Simulation summary

formula & system & functional & remark & result \\
\hline
SiH(CH$_{3}$)$_{3}$ on F-precovered Ru(0001) (11.8 F/nm²) & supercell area of 1.02 nm² & rev-vdW-DF2 & - & shortest bond from adsorbate H to surface Ru 1.83 Å; C-Si bond length within the adsorbate 1.86 Å; Si-H bond length within the adsorbate 1.69 Å \\
atomic H adsorbed on Al-terminated RuAl(100) precovered with 5.6 Cl per nm² & 1.07 nm² cell & rev-vdW-DF2 & the search may have missed a lower arrangement of the layer & shortest bond from adsorbate H to surface Ru 1.65 Å \\